Q: What does DFT-PBEsol give for Sc₃AlN₄ (space group Cmmm)?
A: The energy difference ΔE with respect to the I4/mmm ordered configuration is -19.66 meV atom⁻¹.